Computed values

| Compound | Symmetry | Method | Ti local moment [μB] |
|---|---|---|---|
| LaTiF₆ | Immm, #71 | r²SCAN+U | 0.73 |